Calculated properties

Formula & Symmetry & Method & Result \\
\hline
tetragonal Sn$_{4}$TeSe$_{4}$ & No. 87 & r2SCAN+rVV10 & ρ × λ (worst axis) 26.2 ×10⁻¹⁶ Ω m² \\
CrSbSe2 & R-3m & r²SCAN & volume-normalized absorption cross section of a small nanosphere in water (400–700 nm) 17 μm²/μm³; volume-normalized absorption cross section of a small nanosphere in water (700–1350 nm) 8.2 μm²/μm³ \\
monoclinic Ag$_{3}$Te$_{2}$Se$_{4}$ & No. 12 & r2SCAN+rVV10 & ε″ (interband, 3 eV) 10; ε″ (interband, 5 eV) 5.9 \\
orthorhombic Mg$_{6}$In$_{5}$Ga & No. 65 & r²SCAN & ε″ (interband, 3 eV) 8.4; ε″ (interband, 5 eV) 1.3 \\
rhombohedral K$_{6}$PbBr$_{8}$ & No. 148 & r2SCAN+rVV10 & volume 34.6 Å3/atom \\
orthorhombic Ag$_{5}$CrCl$_{8}$ & No. 65 & r2SCAN+U & net magnetization 0.00 μB/atom \\
monoclinic Na$_{2}$LaPuO$_{6}$ & No. 14 & r2SCAN+U & mean Bader effective charge Q$_{B}$ of Na 0.89 e; mean Bader effective charge Q$_{B}$ of La 2.19 e; mean Bader effective charge Q$_{B}$ of Pu 2.76 e; mean Bader effective charge Q$_{B}$ of O -1.12 e \\
layered caesium antimony iodide & - & r2SCAN+rVV10 & electric field gradient V$_{zz}$ at Sb -2.84 ×10²¹ V/m²; asymmetry parameter η of the Sb EFG tensor 0.00; Sb quadrupolar coupling constant C$_{Q}$ (absolute value) 37.3 MHz; Sb NQR frequency ν$_{NQR}$ (highest line) 11.2 MHz \\
Sr2Zn(BO3)2 & C2/m & r²SCAN & electron effective mass in a direction tilted 13 degrees from the perpendicular to the ab plane 0.39 m₀; electron effective mass m$_{e}$* along the b direction 0.48 m₀; electron mass 13° off the a-axis 0.68 m₀ \\
hexagonal ZrNb$_{3}$S$_{6}$ & No. 182 & r²SCAN & formation energy -1.47 eV/atom \\
monoclinic C$_{28}$H$_{24}$N$_{2}$O$_{2}$S & No. 5 & r2SCAN+rVV10 & calculated E$_{gap}$ 3.75 eV \\
CaIrSn3 & I4mm & r²SCAN & calculated E$_{gap}$ 0.00 eV \\